DFT results

| crystal | space group | case | method | remark | phonon frequency at 50% thermal conductivity accumulation [THz] | phonon mean free path Λ corresponding to a normalized cumulative thermal conductivity of 50% [nm] |
|---|---|---|---|---|---|---|
| wurtzite AlN | P63mc | As on N's site, neutral, 1e20 defects/cm³, 300 K, relaxation-time approximation | PBEsol (partly with r²SCAN force constants) + T-matrix and Boltzmann transport | the same calculation in r2SCAN missed its lab check | 5.3 | 110 |
| diamond cubic Si | - | Pb substitutional (Pb<sub>Si</sub>), neutral defects, 1 × 10²⁰ cm⁻³, 300 K, RTA | r²SCAN + T-matrix and Boltzmann transport | this method missed its lab check | 3.9 | 77 |